Computed values

- gaseous VH3, name: vanadium trihydride: ωB97M-V without VV10//ωB97X-D3(BJ) μ_tot 0.01 D
- clean Si(001)-2×1, reaction GeCl2(g) → GeCl2* (addition to dangling bonds; the Ge atom bridges the two sites) at the two atoms of one dimer (bare Ge and bare Ge), 2.36 nm² cell: r2SCAN+rVV10 (remark: this method missed its lab check on barriers; no saddle was found) barrier height with respect to the start of the path 0.00 eV
- gaseous ScOCl, name: chlorooxoscandium: binary-encounter-Bethe (BEB) theory on Hartree-Fock orbitals with an ωB97M-V threshold (remark: not checked against measurements; Hartree-Fock's electronic state may differ from DFT's) total electron-impact ionization cross section at 100 eV 8.37 Å², total electron-impact ionization cross section at 200 eV 6.75 Å², total electron-impact ionization cross section at 500 eV 4.03 Å², total electron-impact ionization cross section at 1000 eV 2.46 Å²
- H adsorbed on clean Cu(100), coverage 23.7 nm⁻², reaction 1/2 H2(g) → H(surface), 1.01 nm² surface cell: RPBE//r2SCAN+rVV10 (remark: r2SCAN+rVV10 missed its lab check; a rebuilt layer, which a real surface needn't reach) coverage-averaged reaction energy, 0 → this coverage 0.17 eV, average reaction energy from 15.8 per nm² to this coverage 0.38 eV
- single Mo adatom on the W(110) surface alloy with 25 at.% Zr in the outermost layer: r2SCAN+rVV10 (remark: the added element's arrangement is assumed) closest W separation at the diffusion saddle point (lowest-barrier hop) 2.32 Å, height above the topmost atom of the clean surface at the saddle point of the lowest-barrier hop 1.82 Å, QTAIM (Bader) charge at the saddle point of the lowest-barrier hop -0.10 e, magnitude of the Hirshfeld atomic spin population N↑ − N↓ of the adatom at the easiest hop's saddle point 2.50 μ_B
- zinc-blende GaAs (space group F-43m), Ga vacancy, charge -1, spin 1, about C3v symmetry, nucleus: Ga with 4 As at 2.45 to 2.46 Å, 4.86 Å from the atom with the most spin, mean of 3 alike: r2SCAN on HSE06 geometries (remark: probably depends on the cell's size) ∫(ρ↑ − ρ↓) dV over the atom's Voronoi cell -0.001 electrons
- the gas-phase dissociative electron attachment e⁻ + BH2Ph → BH2⁻ + Ph: PBE0-D3(BJ)//ωB97X-D3(BJ) (remark: not checked against measurements; a ground state's spin is unsure) thermodynamic threshold energy at 0 K 4.62 eV
- CH3CHCHC adsorbed on the Al-terminated RuAl(100) surface: optB88-vdW//rev-vdW-DF2 (remark: the same calculation in rev-vdW-DF2 missed its lab check) formation energy referenced to gas-phase CH4 and H2 4.14 eV
- Σ43 (335)[1-10] symmetric tilt grain boundary in fcc Ag: r2SCAN (remark: not checked against measurements; a lower structure may exist; may depend on the cell's size) work of separation 1.66 J/m^2
- monoclinic HfO2, H–C complex (H_i–C_O), at the O site with 3 Hf neighbors (average distance 2.08 Å), spin moment 1 μB in the +2 charge state and 0 μB in the +1 charge state: DD-r2SCAN (remark: it has rearranged away from the named sites; one charge is never the lowest (negative U); such barriers missed their lab check, and real ones can be far lower) classical activation energy for electron capture at charge +2, from the CC diagram 1.65 eV, activation barrier for capture of an electron at charge +2, Marcus model 1.27 eV
- AbA/CaC/AbA-stacked 3-layer MoSe2, stacking written from the bottom layer up, anion sites capitalized, field D/ε0 applied normal to the layers, positive toward the top, no relaxation in the field: HSE06 on r2SCAN+rVV10 geometries (remark: not checked against measurements) electronic polarizability per area α⊥/ε_0 (from the slope of the potential step versus applied field) 16.59 Å
- H_O in a-GaZnO (Ga:Zn = 2:1), Ga–H configuration (1.56 Å), 2.66 Å between H and the closest O, charge state q = +1: r2SCAN (remark: a learned potential made the glass; this method's wavenumbers just missed their lab check) harmonic ν_max of H 1928 cm-1, net atomic charge of H from Bader analysis -0.38 e
- rutile-structured TiO2 with Ti-site Sn substitution (1 in 8 f.u.), coherent (110) film at 0% biaxial strain, one C2/m domain, ideal rutile axes chosen so that a ≤ b, 0 K, strain held constant: r2SCAN+rVV10 with PBEsol's Born charges and ε∞ (remark: this method missed its lab check; undoped rutile TiO2 comes out much too soft) out-of-plane dielectric constant between fields of ±1 MV/cm 168, P_ind normal to the film (E = 1 MV/cm) 14.75 μC/cm², dielectric energy storage density under a field of 1 MV/cm perpendicular to the film 6.50 J/cm³
- SiGe (space group F-43m) doped with 8.7×10²⁰ cm⁻³ Sb occupying 3.7% of the Ge sublattice, ordered alloy, neutral dopants in a periodic supercell, undoped r2SCAN lattice parameters, without SOC: r2SCAN (remark: not checked against measurements) doping-induced valence band edge shift (aligned at the host cores) -0.050 eV, fraction of spectral weight preserved at the valence band edge 100 %, Sb contribution to the valence band maximum 2.9 %, CBM shift upon doping, with host-core alignment -0.065 eV, unfolded weight at the conduction band edge Ec 99 %, projection of the CBM state onto Sb 4.8 %
- bare TiN(100) slab, reaction [C4H7O]* + Mo(PhEt)2 → [C4H7O]Mo(PhEt)* + PhEt (Mo(PhEt)2 = bis(ethylbenzene)molybdenum) at a full inhibitor layer of butanal (bound by butanal → C4H7O* + ½ H2; 5.6 per nm²), surface cell area 1.78 nm², p = 10 Pa: transition-state theory on r2SCAN+rVV10 (remark: not checked against measurements; a higher saddle may lie on the way; from a constrained structure, not a true saddle; with estimated vibrations) log10 of the reaction probability per impingement at T = 250 °C -44.5
- pristine am-InGaZnO4 surface, Cl atom (bonded to 2 Zn of the surface) of reacted SiMe3Cl (split into C3H9Si (on O) and Cl (on Zn)), 0.86 nm⁻² coverage: HSE06 ΔSCF on r2SCAN+rVV10 geometries (remark: not checked against measurements; one small patch, and a learned potential made the glass; other products may be lower) Cl 2p3/2 binding energy minus that of Cl bonded to Si in gaseous SiMe3Cl -0.60 eV
- amorphous Al2O3 film on amorphous SiO2, O atom (bonded to 1 H at 0.97 Å, 1 Si at 1.74 Å and 1 Al at 1.82 Å; bonded to the added H; 1.2 Å into the amorphous SiO2 from the interface) at interstitial H (charge +1; 1.9 Å into the amorphous SiO2 from the interface) in a stack: r2SCAN ΔSCF on HSE06 geometries (remark: atoms' shifts narrowly missed their lab check; one small model of the interface) defect-induced shift in the O 1s binding energy of the same atom 4.08 eV
- [WO(C3H4O3)(OH)2(H2O)] dissolved in water, octahedral, singlet, ligand bound by 1 alcohol O and 1 carboxyl O; ligand, in any protonation state: L-lactate: ωB97M-V/SMD//B3LYP-D4 with 12 explicit outer waters total IAO charge on the outer water molecules 0.09 e
- amorphous gallium-zinc oxide (5:1 Ga:Zn), Ga atom (bonded to 4 O; 3.31 Å from the defect) at an O vacancy holding one H (charge -1; as H on metal; the missing O was bonded to 3 Ga; nearest metals Ga at 1.5 Å, Ga at 1.7 Å, Ga at 1.9 Å, Ga at 3.3 Å and Ga at 3.5 Å): r2SCAN (remark: such values missed their lab check; a learned potential made the glass; metals trap two of the electrons, and in HSE06 such forms are almost never as stable as charge +1) ⁷¹Ga NMR quadrupolar coupling parameter C_Q 23.3 MHz, asymmetry parameter of the nuclear quadrupole interaction 0.56
- WC (space group P-6m2), Co on W's site: optB86b-vdW on r2SCAN geometries local magnetic moment on Co 0.0 μ_B
- α-Ge, B–As complex (B_Ge–As_Ge), at the measured lattice, charge 0, atom: As with 1 B at 2.18 Å and 3 Ge at 2.52 Å, part of the defect: r2SCAN ΔSCF (remark: such values missed their lab check; one k-point can split like atoms by about 0.3 eV) As 3d XPS chemical shift vs. As on the Ge site (q = +1) -0.21 eV, initial-state term of ΔEB(As 3d) (reference: As on the Ge site, defect charge +1) -0.22 eV, final-state contribution to the As 3d core-level shift relative to As on the Ge site in charge state +1 0.01 eV
- Sc on the Hf sublattice at the 180° domain boundary on (010) in polar orthorhombic Hf0.5Zr0.5O2 (Pca2_1, No. 29), wall preserving the tetragonal pattern and polar-layer registry, alternating cation layers stacked along c, defect of charge -1 at (0, 0, 0) in the nonpolar parent cell, one per 53 Å² of wall, oxygen shifting only within its metal tetrahedron as the wall advances: PBEsol on r2SCAN+rVV10 geometries (remark: not checked against measurements; uncorrected for its images' field, which can attract the wall) activation energy of the single wall step that crosses the defect, taken in the easier direction 0.065 eV, activation energy for the domain wall to step through the defect (harder direction) 0.185 eV, maximum cumulative energy rise as the domain wall passes the defect, easier direction 0.300 eV, ΔE_barrier for the DW to pass the defect, overall, harder direction 0.300 eV
- an isolated pair of neutral Mo and La atoms, lowest electronic state found, relative to the separate atoms: scalar-relativistic ωB97M-V (remark: not checked against measurements) interatomic potential energy U(r) at r = 0.35 Å 8844.1 eV, interatomic potential energy U(r) at r = 0.4 Å 6091.5 eV, interatomic potential energy U(r) at r = 0.45 Å 4383.6 eV, interatomic potential energy U(r) at r = 0.5 Å 3243.0 eV, interatomic potential energy U(r) at r = 0.6 Å 1838.5 eV, interatomic potential energy U(r) at r = 0.7 Å 1060.2 eV
- short-circuited MIM structure (insulator: wurtzite AlN(0001), electrodes: CoSi2(110)), film thickness 8 cation planes, fluorite CoSi2 electrodes strained to the film, sharp interfaces, single domain: r2SCAN+rVV10 (remark: this method missed its lab check; includes any change in the interface's bonding) switching-induced shift of the electron injection barrier (P away from minus toward the electrode) -1.16 eV, change in electron barrier height on polarisation reversal (away from the electrode minus towards it, rescaled to a thick film) -1.11 eV, effective charge-screening length l_eff -0.036 Å